| formula | space group | case | theory | remark | result |
|---|---|---|---|---|---|
| cubic Ir | No. 225 | vacancy-mediated migration of sodium, on Ir's site, paired with a vacancy of Ir | r2SCAN | this method missed its lab check on differences between solutes | E_a for diffusion, equilibrium c_v 4.11 eV; activation energy of diffusion at a fixed vacancy concentration 2.46 eV |
| gaseous HfCp2Me⁺ | - | singlet, cation of: bis(cyclopentadienyl)(methyl)hafnium | ωB97X-D3(BJ) | - | ZPVE 5.586 eV |
| clean Si(100)-p(2×2) surface with asymmetric dimers | - | surface Si atom (bonded to 3 Si, and to C of the adsorbate; 0.4 Å below the adsorbate-free surface's top heavy atom; one of 4 alike) beside intact adsorbed pyrrole, coverage 0.85 per nm² | r2SCAN on r2SCAN+rVV10 geometries | - | ground-state Bader charge of Si 0.52 e; net Bader charge of the core-ionized silicon atom, core-hole charge included -0.83 e; initial-state ΔBE(Si 2p3/2) range across like atoms (max − min) 0.16 eV |
| gas-phase reaction Ge(NEtMe)2 → Ge(NHMe)(NEtMe) + C2H4 | - | - | transition-state theory on ωB97M(2)//PBE0-D3(BJ) | not checked against measurements | log10 of the first-order rate coefficient at the high-pressure limit, in s⁻¹, at 200 °C -18.2; log10 of the first-order rate coefficient at the high-pressure limit, in s⁻¹, at 300 °C -12.6; log10 of the first-order rate coefficient at the high-pressure limit, in s⁻¹, at 400 °C -8.7 |
| T-phase (P42/nmc) HfO2 (101) film with 5 layers of metal ions and vacuum on both sides | - | indexed on a 3.6 × 3.6 × 5.2 Å cell, at -3% biaxial strain, bare | r2SCAN+rVV10 | the same calculation in HSE06 missed its lab check; the k-mesh can miss a band edge | E_vac − E_VBM(bulk) averaged over both surfaces 7.93 eV |
| interstitial H in amorphous Ga-Zn oxide (Ga:Zn = 1:1) | - | charge +1, as a hydroxyl whose O is bonded to Ga at 1.85 Å, Zn at 1.97 Å, with the next O 2.16 Å from H | r2SCAN | a learned potential made the glass; this method's wavenumbers just missed their lab check | harmonic wavenumber of the O–H stretching mode 3631 cm^-1; d_O-H 0.971 Å; QTAIM charge of H 0.62 e |
| Ru2Al3 | I4/mmm | interstitial Ru | RPBE + transition-state theory with r2SCAN vibrations | the same calculation in r2SCAN missed its lab check on diffusion in compounds; a lower path may exist; uses lower magnetic states in which it wasn't relaxed | lg D of the defect itself, ⊥ c, 300 °C, D in cm² s⁻¹ -5.7 |
| argutite (GeO2) | - | carbon atom occupying an oxygen lattice site | G0W0 from r2SCAN + r2SCAN relaxation energies | the host's gap may be too narrow; not converged with the cell's size; not checked against measurements | ε(-/0) − E_v 2.37 eV |